* BaSr$_{7}$MnTi$_{7}$O$_{24}$ (No. 160): r2SCAN+U (remark: without LO-TO splitting) highest-frequency Γ mode without LO–TO splitting 835 cm⁻¹